Simulation summary

When argyrodite-type Ag8SiS6 [Pna21] is calculated with DFT (r2SCAN) (remark: it relaxed far from the starting structure), the formation energy is -0.29 eV per atom.
When BaSi2O5 [Pnma] is calculated with r2SCAN0, the formation energy is -3.24 eV per atom. Experiment gives it a formation enthalpy of -2553.1 kJ/mol (298 K).